DFT results

Task: estimate the DFT-r2SCAN result for the (0 2 1) face of Mn2O(PO4) (No. 15).
Answer: E_surf 0.89 J/m²